Computed values

Ag₅CuSn₆ in P3̄m1, no. 164, (0001) plane strained biaxially by -0.5% / DFT-LDA / strain normal to the (0001) plane 0.353 %
NbSbBr in P3m1, no. 156, (0001) plane strained biaxially by -1% / PBE+D3(BJ) / strain normal to the (0001) plane 0.508 %
ordered Na₀.₅Li₂.₅P in P3m1, no. 156, (0001) plane strained biaxially by +1% / DFT (PBEsol) / strain normal to the (0001) plane -0.457 %
Nb₂CAs MAX phase, (0001) plane strained biaxially by -0.75% / r2SCAN meta-GGA / strain normal to the (0001) plane 0.643 %
ordered W₀.₈Mo₀.₂N in P6̄m2, no. 187, (0001) plane strained biaxially by -1% / DFT (PBEsol) / strain normal to the (0001) plane 0.690 %
wurtzite zinc selenide, (0001) plane strained biaxially by +2% / DFT (PBEsol) / strain normal to the (0001) plane -1.190 %
quartz (silica) in P3₂21, no. 154, (0001) plane strained biaxially by +0.5% / DFT (PBEsol) / strain normal to the (0001) plane -0.072 %
ordered In₀.₇₅Ga₀.₂₅Se₀.₇₅S₀.₂₅ in P3m1, no. 156, (0001) plane strained biaxially by +2.4% / PBE+D3(BJ) / strain normal to the (0001) plane -2.051 %
ordered MoSe₁.₅Te₀.₅ in P3m1, no. 156, (0001) plane strained biaxially by -1% / PBE+D3(BJ) / strain normal to the (0001) plane 0.427 %
W₂Mo in P3̄m1, no. 164, (0001) plane strained biaxially by +1.5% / DFT (PBEsol) / strain normal to the (0001) plane -1.188 %
InGaO3 in R3c, +1.6% biaxial strain in the (0001) plane / DFT (PBEsol) / strain normal to the (0001) plane -1.366 %
ZrWTi2C4 in R-3m, -3% biaxial strain in the (0001) plane / DFT (PBEsol) / strain normal to the (0001) plane 2.077 %
Cd₂AsCl in R3m, no. 160, (0001) plane strained biaxially by +1.6% / DFT (PBEsol) / strain normal to the (0001) plane -1.472 %
ordered W₀.₅Mo₀.₅Te₂ in P6̄m2, no. 187, (0001) plane strained biaxially by +1.5% / rev-vdW-DF2 / strain normal to the (0001) plane -0.770 %
MgZnGe2O6 in R3, -1% biaxial strain in the (0001) plane / DFT (PBEsol) / strain normal to the (0001) plane 0.694 %
VNbSe₄ in P6̄m2, no. 187, (0001) plane strained biaxially by +1.6% / PBE+D3(BJ) / strain normal to the (0001) plane -0.651 %
ScCu₂InO₄ in P3̄m1, no. 164, (0001) plane strained biaxially by +1% / DFT (PBEsol) / strain normal to the (0001) plane -0.592 %
Sn₃SSe₅ in R3, no. 146, (0001) plane strained biaxially by +1.5% / PBE+D3(BJ) / strain normal to the (0001) plane -1.795 %
NbMnSi in P-62m, +3% biaxial strain in the (0001) plane / DFT (PBEsol) / strain normal to the (0001) plane -3.984 %
GaAlO₃ in R3̄, no. 148, (0001) plane strained biaxially by +1.6% / DFT (PBE) / strain normal to the (0001) plane -0.909 %
ordered Si₀.₅Ge₀.₅ in R3̄m, no. 166, (0001) plane strained biaxially by +1% / DFT (PBEsol) / strain normal to the (0001) plane -0.416 %
Lu₂Zn₁₇ in R3̄m, no. 166, (0001) plane strained biaxially by +0.8% / DFT (PBEsol) / strain normal to the (0001) plane -0.431 %
ordered Cd₀.₂Mg₀.₈S₀.₈Te₀.₂ in R3m, no. 160, (0001) plane strained biaxially by +1% / DFT (PBE) / strain normal to the (0001) plane -0.793 %
eta-Fe₅Si₃, (0001) plane strained biaxially by -1% / DFT (PBE) / strain normal to the (0001) plane 0.563 %
Ti2Ni2AlSb in R3m, -1.6% biaxial strain in the (0001) plane / DFT (PBEsol) / strain normal to the (0001) plane 1.189 %
PbSiP₂ in P3m1, no. 156, (0001) plane strained biaxially by +0.8% / PBE+D3(BJ) / strain normal to the (0001) plane -0.292 %
TiNbAlC in P-6m2, +1% biaxial strain in the (0001) plane / DFT (PBEsol) / strain normal to the (0001) plane -0.685 %
ordered Cd₀.₅Hg₀.₂₅Zn₀.₂₅S in P3m1, no. 156, (0001) plane strained biaxially by -1.6% / r2SCAN meta-GGA / strain normal to the (0001) plane 1.336 %
Li2ZrF6 in P-31m, +0.5% biaxial strain in the (0001) plane / DFT (PBEsol) / strain normal to the (0001) plane -0.368 %
Zn₃GeO₄ in R3m, no. 160, (0001) plane strained biaxially by -1% / rev-vdW-DF2 / strain normal to the (0001) plane 0.827 %
WSeTe in P-6m2, -1.5% biaxial strain in the (0001) plane / PBE+D3(BJ) / strain normal to the (0001) plane 0.635 %
YSc2Al2N5 in R3m, -1% biaxial strain in the (0001) plane / DFT (PBEsol) / strain normal to the (0001) plane 0.403 %